DFT results

* SSe3W2, two-dimensional crystal: PBE me* 0.36 m_e
* AlCo2Cu (P3m1): PBE average DOS within approximately ±0.2 eV of the Fermi level 0.860 states/eV per atom, mean Fermi velocity ⟨vF⟩ 2.693 10⁵ m/s, spin polarization ratio near the Fermi energy -57.88 %, largest local spin magnetic moment μ_spin 1.723 μ_B, direction-averaged ωp 5.055 eV, free-carrier plasma energy in the ab plane 5.038 eV
* BrNTa (Cmmm): MS2 computed energy band gap 0.0 eV
* O6PbSr2Ti (Fm-3m): PBE ΔEf -2.3 eV atom⁻¹
* GeInO7ScSi (P1), -2.4% biaxial strain in the (001) plane: r2SCANh computed energy band gap 5.0 eV
* FeNiSb (F-43m): LDA (remark: not the ground state) cell volume per atom 16 A^3/atom
* rocksalt tantalum(IV) carbide, +2.25% biaxial strain in the (110) plane, other dimensions held: PBEsol mean nearest-neighbour distance 2.245 Å, minimum distance from Ta to its nearest neighbors 2.245 Å, longest center-to-vertex distance in the Ta coordination polyhedron 2.270 Å
* AgSn2 (P6/mmm): PBEsol cell volume per atom 23 A^3/atom
* As2In4NP (P-42m): PET-OMat-S (machine-learned potential) ΔEf -0.1 eV atom⁻¹
* As4Ca3Zn4 (Immm), at 2.5 GPa: PBEsol longest center-to-vertex distance in the As coordination polyhedron 2.977 Å, volume strain εV -3.586 %
* Ge7Ni16Sc6 (Fm-3m): PBE cell volume per atom 14 A^3/atom
* Al5InY2 (I4/mmm): MACE-MPA-0 (machine-learned potential) ΔEf -0.4 eV atom⁻¹